Computed values

[DFT (PBEsol)] PbSnI₆, isolated sheet: electron effective mass m* = 1.12 m_0